We ran DD-PBE0 on HSE06 geometries on a Ge–C defect pair (Ge$_{Si}$–C$_{O}$) in alpha-quartz SiO$_{2}$ (space group P3$_{2}$21) (spin-1 center in the 0 charge state, symmetry close to C1) (remark: such values missed their lab check; not corrected for spin contamination) and found that its ZFS parameter D (spin-spin only) is 24833 MHz and its magnitude of the spin-spin contribution to the fine-structure parameter E is 441 MHz.
When Cu_i in amorphous TeO$_{2}$ (q = -1, E$_{F}$ = E$_{g}$/2 above the VBM, average of the lowest-energy sites of all cells) is calculated with r2SCAN+rVV10 on r2SCAN geometries (remark: not checked against measurements; a learned potential made the glass), the solution energy referenced to bulk Cu is 0.88 eV and the insertion energy relative to an isolated Cu atom is -3.25 eV.
When the reaction Zr-O + NH3 → Zr-NH2 + H-O of one molecule with one Zr-O bond in amorphous ZrO2 (at one 2.02 Å bond picked as typical, with the attacked Zr bonded to 7 O, and the leaving O to 3 Zr at angles of 107° and 145° to the bond, at the transition state) is calculated with r2SCAN+rVV10 (remark: a learned potential made the glass; other bonds change too; the attacked bond doesn't fully break), the distance between the attacked Zr and the leaving O is 2.12 Å, the separation between the Zr under attack and the incoming molecule's N is 2.45 Å, the distance d(N–H) between the molecule's N and the H being transferred is 1.51 Å and the distance between the leaving O and the transferred H is 1.03 Å.
When a wurtzite GaN(0001) thin film sandwiched between CoAl(110) electrodes under short-circuit conditions (abrupt single-domain model, 8 cation planes across the film, CsCl-type CoAl lattice-matched to the film by strain, polarization pointing toward higher plane numbers) is calculated with r2SCAN+rVV10 (remark: not checked against measurements), the average Bader charge of the cations in cation plane 7 is 1.61 e and the average Bader charge of the cations in cation plane 8 is 1.22 e.
When an intermediate in the gas-phase ligand-exchange reaction WO2Cl2 + AlH3 → WH(O)2Cl + AlH2Cl (singlet, both breaking and forming bonds present) is calculated with ωB97X-D3(BJ), the W–Cl distance (bond broken in the reaction) is 2.52 Å, the Mayer bond order (MBO) of the W–Cl bond cleaved during the reaction is 0.49, the Al–H distance (bond broken in the reaction) is 1.72 Å, the Mayer bond order (MBO) of the Al–H bond cleaved during the reaction is 0.42, the W–H distance (bond formed in the reaction) is 1.83 Å and the MBO of the W–H bond that forms in the reaction is 0.48.
We ran HISS on N on O's site in amorphous InGaZnO4 of low density (5.24 g/cm³) (at an O site originally bonded to Ga at 1.81 Å, Ga at 1.85 Å, Zn at 2.01 Å) (remark: a learned potential made the glass; not checked against measurements, and a related check on crystals missed; one site in one model; may include the glass's own relaxation; includes a lasting rearrangement of the glass) and found that its (+/-) transition level below the conduction band is 1.31 eV and its (+/-) transition level above the valence band is 2.07 eV.
When 3C-SiC:Te (F-43m, [Te] = 1.8×10²¹ cm⁻³, 3.7% of Si sites) (neutral dopants in a periodic supercell, lattice constants fixed at the undoped r2SCAN values, -43m site symmetry, without SOC) is calculated with TASK on r2SCAN geometries (remark: not checked against measurements; another form is close in energy, and other methods may prefer it), the Fermi level position above the conduction band edge of the undoped host in the rigid-band approximation (RBA) at the same electron count is 1.134 eV and the N(E$_{F}$) of the undoped host with rigid bands filled to the same electron concentration is 5.6e+21 per eV per cm³.
When the removal of one surface atom as NH3(g) on β-Si3N4(0001) with 6.0 NH2 and 6.0 NH per nm², after adsorbing 2.7 HF per nm² (1.50 nm² cell) is calculated with r2SCAN+rVV10 (remark: not checked against measurements; an upper bound), the E$_{removal}$ (easiest site found, any ligands from the surface) is 0.57 eV.